At the GGA-PBEsol level, Au3Ba2Ge [Pmm2, No. 25] shows a D(E) averaged from about 0.2 eV below to about 0.2 eV above EF of 0.552 states/eV per atom, an arithmetic mean of the Voigt and Reuss shear moduli of 18.51 GPa, an aggregate Young's modulus Y (VRH) of 49.67 GPa, a Hill-averaged Poisson ratio of 0.342, a longitudinal wave velocity of the polycrystalline aggregate of 2.826 km/s and a transverse sound velocity vt of the polycrystalline aggregate of 1.386 km/s.
According to HISS, B11 CuTi (sheared by +3% between the [100] and [001] axes) has a lowest optical phonon frequency at Γ (imaginary shown as negative) of 182.6 cm^-1.
At the r²SCAN level, AlB2N3 [I-4m2] (+1% biaxial strain in the (001) plane, other dimensions held) shows a mean nearest-neighbour distance of 1.660 Å, a smallest first-neighbour distance of boron of 1.625 Å and a distance from B to its farthest first-shell neighbor of 1.632 Å.
According to GGA-PBEsol, AlLiH2 [Cmcm, No. 63] has a D(E) averaged from about 0.2 eV below to about 0.2 eV above EF of 0.072 states/eV per atom.
According to PBEsol on HSE06 bands + SOC, Ca2SeH2 [P-3m1, No. 164] has an orientation-averaged electron mobility at room temperature of 63.67 cm2/V·s, a μn (⊥ c, T = 300 K) of 58.13 cm2/V·s, an electron mobility along the c axis at room temperature of 74.76 cm2/V·s, an isotropically averaged hole mobility (T = 300 K) of 99.53 cm2/V·s, a μh,ab (300 K) of 96.91 cm2/V·s and a μh,c (300 K) of 104.8 cm2/V·s.
At the GGA-PBEsol level, CuAu2Pd5 [I4/mmm, No. 139] shows a bulk elastic modulus of 193 GPa.
At the PET-MAD-S 1.6 (machine-learned potential) level, SnMo3W3Ge [R3, No. 146] (remark: without LO-TO splitting) shows a top zone-centre optical mode of 232 cm^-1.
At the r²SCAN level, Al3GaIn2P6 [P31m, No. 157] shows a hole effective mass (harmonic mean over directions) of 0.334 m0.
At the GGA-PBEsol level, SnBaK4Se2Te2 [Pm, No. 6] shows a static εr of 10.0.
At the HSE level, ScSr2O3Cl [P4/nmm, No. 129] (+1.5% uniaxial strain parallel to [110]) shows a calculated minimum vertical band gap of 5.711 eV.
At the MS0 level, ZnHg3MgTe5 [R3m, No. 160] (P = 3 GPa) (remark: doubtful: the gap is so narrow that the bands may be crossed or inverted) shows a calculated band gap of 0.02 eV.
At the r2SCAN+D3(BJ)-ATM level, Sr2GeO4 (strontium orthogermanate) [Ama2, No. 40] shows a lowest optical phonon frequency at Γ (imaginary shown as negative) of 76.68 cm^-1, a relative permittivity εr (electronic contribution, averaged over directions) of 3.181 and a static refractive index n(0) averaged over directions of 1.784.
At the r²SCAN level, GaSrSi [I41md, No. 109] shows a phonon-limited basal-plane resistivity at room temperature of 84.52 micro-ohm cm, a phonon-limited resistivity along the c axis at room temperature of 86.67 micro-ohm cm, an electron-phonon coupling constant λ of 1.261 and an average distance an electron travels between collisions at room temperature of 2.351 nm.
According to PET-MAD-S 1.6 (machine-learned potential), Mo6SiAs [Pm-3, No. 200] has a lowest optical phonon frequency at Γ (imaginary shown as negative) of 122.2 cm^-1.
At the r²SCAN level, SrSiO3 (strontium metasilicate) [P212121, No. 19] (in the BaSiO3 lattice) (remark: without LO-TO splitting) shows a top zone-centre optical mode of 1042 cm^-1.
According to HSE, Cs5CuO2Te [P4/mmm] (at 1.5 GPa) has a calculated minimum vertical band gap of 1.996 eV.